Computed values

formula	system	functional	remark	result
InGaZnO4 (space group R3m) doped with 3.1×10²¹ cm⁻³ Ti on 25% of the Zn sites	Ga and Zn ordered into separate layers, periodic C_1h impurity centers in the neutral charge state, lattice vectors from r2SCAN before doping, SOC off	TASK on r2SCAN geometries	not checked against measurements; another form is close in energy, and other methods may prefer it; dopant states pin the Fermi level, so the carrier count is an estimate	magnetic moment per dopant atom 1.12 μ_B; atom-resolved magnetic moment M(Ti) 1.05 μ_B; magnetic moment on the neighbours of Ti -0.13 μ_B
Ge:Mn (Fd-3m, [Mn] = 6.8×10²⁰ cm⁻³, 1.56% of Ge sites)	neutral dopants in a periodic supercell, undoped r2SCAN lattice parameters, without SOC, CBM taken at L	r2SCAN meta-GGA	not checked against measurements; its carriers are neither clearly free nor bound	magnetic moment per dopant atom 3.09 μ_B; atom-resolved magnetic moment M(Mn) 3.74 μ_B; magnetic moment on the neighbours of Mn -0.38 μ_B
F-43m BAs with [O_As] = 1.1×10²¹ cm⁻³ (3.12% of As sites)	periodic dopants (q = 0, site sym. mm2), undoped r2SCAN cell, w/o SOC	LAK on r2SCAN geometries	not checked against measurements; another form is close in energy, and other methods may prefer it	magnetic moment per dopant atom 1 μ_B; atom-resolved magnetic moment M(O) 0.03 μ_B; magnetic moment on the neighbours of O 0.41 μ_B
InSb (F-43m) with Pb on 3.12% of the In sites (4.5×10²⁰ cm⁻³)	periodic array of neutral dopants, at the undoped r2SCAN+rVV10 lattice, no spin-orbit coupling	LAK on r2SCAN geometries	not checked against measurements; its carriers are neither clearly free nor bound	magnetic moment per dopant atom 0.87 μ_B; atom-resolved magnetic moment M(Pb) 0.07 μ_B; magnetic moment on the neighbours of Pb 0.46 μ_B
4H-SiC (P63mc) with Be on 1.56% of the Si sites (7.6×10²⁰ cm⁻³)	periodic array of neutral dopants, site beside 4 C (hexagonal), at the undoped r2SCAN lattice, site symmetry 3m, no spin-orbit coupling	r2SCAN meta-GGA	not checked against measurements; another form is close in energy, and other methods may prefer it; its carriers are neither clearly free nor bound	magnetic moment per dopant atom 1.09 μ_B; atom-resolved magnetic moment M(Be) 0.05 μ_B; magnetic moment on the neighbours of Be 0.37 μ_B
C-doped AlAs (F-43m, 3.4×10²⁰ cm⁻³, 1.56% of Al sites substituted)	periodic charge-neutral doping, pristine r2SCAN lattice constants, SOC not included	LAK on r2SCAN geometries	not checked against measurements	magnetic moment per dopant atom 0.93 μ_B; atom-resolved magnetic moment M(C) 0.12 μ_B; magnetic moment on the neighbours of C 0.18 μ_B
Ga-doped ZnTe (F-43m, 2.8×10²⁰ cm⁻³, 1.56% of Zn sites substituted)	neutral dopants in a periodic supercell, lattice constants fixed at the undoped r2SCAN+rVV10 values, without SOC	r2SCAN meta-GGA	not checked against measurements; its carriers are neither clearly free nor bound	magnetic moment per dopant atom 0.93 μ_B; atom-resolved magnetic moment M(Ga) 0.23 μ_B; magnetic moment on the neighbours of Ga 0.38 μ_B
Si-doped AlP (F-43m, 7.6×10²⁰ cm⁻³, 3.12% of P sites substituted)	periodic doping, neutral charge state, lattice vectors held at pristine r2SCAN values, -43m symmetry at the dopant, SOC off	TASK on r2SCAN geometries	not checked against measurements; another form is close in energy, and other methods may prefer it; its carriers are neither clearly free nor bound	magnetic moment per dopant atom 0.99 μ_B; atom-resolved magnetic moment M(Si) 0.15 μ_B; magnetic moment on the neighbours of Si 0.07 μ_B
InGaZnO4 (R3m) with Ce on 6.25% of the Ga sites (7.7×10²⁰ cm⁻³)	crystal with Ga and Zn in separate layers, periodic array of neutral dopants, at the undoped r2SCAN lattice, no spin-orbit coupling	TASK on r2SCAN geometries	not checked against measurements; its carriers are neither clearly free nor bound	magnetic moment per dopant atom 0.86 μ_B; atom-resolved magnetic moment M(Ce) 0.64 μ_B; magnetic moment on the neighbours of Ce -0.05 μ_B
3C polytype of SiC (F-43m) with zinc substituting for 6.25% of the silicon at a dopant density of 3.0×10²¹ cm⁻³	periodic charge-neutral doping, pristine r2SCAN lattice constants, SOC not included	r2SCAN meta-GGA	not checked against measurements; its carriers are neither clearly free nor bound	magnetic moment per dopant atom 1.86 μ_B; atom-resolved magnetic moment M(Zn) 0.17 μ_B; magnetic moment on the neighbours of Zn 0.65 μ_B
γ-InSe (R3m) with 6.25 at.% of the In sublattice occupied by Cd (1.1×10^21 cm^-3)	bulk, supercell with neutral dopants, site next to 3 Se and 1 In in the lower (−z) half-layer, fixed undoped r2SCAN+rVV10 lattice, Wyckoff site symmetry 3m, spin-orbit coupling omitted	r2SCAN on r2SCAN+rVV10 geometries	not checked against measurements; another form is close in energy, and other methods may prefer it	magnetic moment per dopant atom 0.34 μ_B; atom-resolved magnetic moment M(Cd) 0.02 μ_B; magnetic moment on the neighbours of Cd 0.10 μ_B
cubic BN (F-43m) with a 1.56% Mg fraction on the B sublattice (1.3×10²¹ cm⁻³)	periodic charge-neutral doping, pristine r2SCAN lattice constants, SOC not included	TASK on r2SCAN geometries	not checked against measurements; its carriers are neither clearly free nor bound	magnetic moment per dopant atom 0.94 μ_B; atom-resolved magnetic moment M(Mg) 0.02 μ_B; magnetic moment on the neighbours of Mg 0.34 μ_B